First-principles data

Formula; Symmetry; System; Method; Remark; Result
tetragonal MoPt2Cu; P4/mmm, No. 123; (110)-oriented surface, d_slab = 3.9 Å; HSE; -; work function φ 5.1 eV
ZrTa2C; Cmmm; (100) surface, 4.8 Å film; r2SCAN+rVV10; doubtful: it includes the strain energy of another functional's geometry; surface energy σ 2.5 J m⁻²
tetragonal Ru3Ir2NiAl2; P4/mmm, No. 123; (110)-oriented surface, d_slab = 3.9 Å; optB88-vdW; -; N(E) within ~0.2 eV of E_F 1.669 states/eV per atom
hexagonal Hf6MnAs2; P-62m, No. 189; As-site Si, on 1 of 6 sublattice sites; r2SCAN+rVV10; -; "N(E) within ~0.4 eV of E_F 0.628 states/eV per atom; spin polarization around the Fermi energy 4.19 %; total spin magnetic moment of the cell 8.579 μ_B; largest on-site spin moment 2.588 μ_B"
tetragonal ordered RbSr0.5Ca0.5As; P-4m2, No. 115; -; r²SCAN; -; "unit-cell parameter a 5.299 Å; cell parameter along the c axis 7.981 Å"
monoclinic Hf2Pt3S7Se3; Cm, No. 8; isolated sheet, 1 layer thick; HSEsol+SOC; -; ionization potential 6.0 eV
tetragonal FeGa3; P42/mnm, No. 136; Ga-site Li (3-fold site), on 1 of 24 sublattice sites; N12; -; "total spin magnetic moment of the cell 1.976 μ_B; largest on-site spin moment 0.959 μ_B"
monoclinic CoPSe; P21/c, No. 14; (100)-oriented surface, d_slab = 11.1 Å; r²SCAN; -; calculated band gap 0.4 eV
orthorhombic NbFeGe; Pnma, No. 62; (010)-oriented surface, d_slab = 5.7 Å; r2SCAN+rVV10; doubtful: it includes the strain energy of another functional's geometry; surface energy σ 2.8 J m⁻²
Zr5Sn3Si; P63/mcm; -; HSE12; -; N(E) within ~0.4 eV of E_F 0.414 states/eV per atom
monoclinic ordered WTe1.75S0.25; Pm, No. 6; -; vdW-DF2; doubtful: it includes the strain energy of another functional's geometry; enthalpy of formation 0.2 eV/atom
tetragonal Nb4Fe2NiPtSn4; I-4, No. 82; -; GGA-PBEsol; -; bulk modulus K 170 GPa
monoclinic Hf2Mo2C3; C2/m, No. 12; (001)-oriented surface, d_slab = 15.6 Å; HSE12s; -; work function φ 3.9 eV
monoclinic ordered Cd0.8Hg0.2S0.4Te0.4Se0.2; Cm, No. 8; -; Stillinger-Weber (force field); -; "transverse sound velocity v_t of the polycrystalline aggregate 2.062 km/s; elastic-constant Debye temperature T_D 223.2 K"
In2BiO5; C2/c; Cl substituting for O (next to 2 Bi and 2 In), 1 in 20; GGA-PBEsol; -; substitution energy E_sub 1.0 eV
monoclinic In5GaP6; C2, No. 5; -; r2SCAN+D3(BJ); -; hole effective mass (harmonic mean over directions) 0.186 m0